First-principles data

compound; symmetry; theory; result
intermetallic Ag2Au3Zn2; C2/m; r²SCAN; states at Fermi level with spin-orbit coupling 0.25 per eV per atom
intermetallic Ti2CoPt; P4/mmm; r²SCAN; "states at Fermi level with spin-orbit coupling 0.59 per eV per atom; cohesive energy with spin-orbit coupling 5.39 eV/atom"
barium calcium bismuth oxide Ba2CaBiO6; Fm-3m; r²SCAN; states at Fermi level with spin-orbit coupling 0.61 per eV per atom
Ba4Pt3Ag; Pmm2; r²SCAN; states at Fermi level with spin-orbit coupling 0.32 per eV per atom
lanthanum platinum silicide LaPtSi; P213; r²SCAN; "states at Fermi level with spin-orbit coupling 0.46 per eV per atom; cohesive energy with spin-orbit coupling 5.78 eV/atom"
intermetallic Y2Au8Ga; Immm; r²SCAN; states at Fermi level with spin-orbit coupling 0.32 per eV per atom
intermetallic Ba3Zn2Sn7; Cmmm; r²SCAN; states at Fermi level with spin-orbit coupling 0.36 per eV per atom
intermetallic LiIrIn2; Fm-3m; r²SCAN; states at Fermi level with spin-orbit coupling 0.36 per eV per atom